Computed values

formula & functional & remark & result \\
\hline
I41/a ZrGeO4(001) on P42/mnm MgSb2O6(100) & r²SCAN+rVV10 & - & work of separation 0.53 J/m^2; shortest interfacial contact distance 2.15 Å; potential step due to the interface dipole -0.34 eV \\
rhombohedral Tl$_{2}$O(0001) with an orthorhombic Fe$_{3}$Al$_{2}$Si$_{4}$(001) overlayer & r²SCAN+rVV10 & this method failed a lab check: work of separation & work of separation 1.30 J/m^2 \\
P6/mmm TaB2(10-12) on P-1 In4Sn3O12(01-1) & r²SCAN+rVV10 & this method failed a lab check: work of separation & work of separation 2.67 J/m^2 \\
rhombohedral RbNdSe$_{2}$(0001) with a rock-salt InTe(111) overlayer & r²SCAN+rVV10 & this method failed a lab check: work of separation & work of separation 0.32 J/m^2 \\
stannite Ag$_{2}$ZnSnS$_{4}$(110) with a β-Ba$_{2}$TiO$_{4}$(001) overlayer & r²SCAN+rVV10 & - & work of separation 0.73 J/m^2; shortest interfacial contact distance 2.26 Å; potential step due to the interface dipole -2.54 eV \\
trigonal SrGeTeO$_{6}$(0001) with an α2-Ti$_{3}$Al(0001) overlayer & r²SCAN+rVV10 & this method failed a lab check: work of separation & work of separation 0.39 J/m^2 \\
Ruddlesden-Popper Ba$_{2}$ZrS$_{4}$(001) with a monoclinic TaSb$_{2}$(20$\bar{1}$) overlayer & r²SCAN+rVV10 & this method failed a lab check: work of separation & work of separation 0.47 J/m^2 \\
tetragonal SnO$_{2}$(100) with a cubic TiW(100) [bcc (100)] overlayer & r²SCAN+rVV10 & this method failed a lab check: work of separation & work of separation 4.33 J/m^2 \\